Simulation summary

formula	symmetry	theory	remark	formation energy [eV atom⁻¹]
Ba2Sn3O8	C2/m	AM05	doubtful: it includes the strain energy of another functional's geometry	-2.06
Y2ScZn	P4mm	r²SCAN+SOC	doubtful: it includes the strain energy of another functional's geometry	-0.17